formula	space group	functional	mean distance from the Mg site to its 10 nearest neighbours [Å]
CuScMgTe$_3$	P2$_1$/m, No. 11	r2SCAN meta-GGA	3.235
Al$_2$MgBa$_2$As$_4$	C2/m, No. 12	r2SCAN meta-GGA	3.118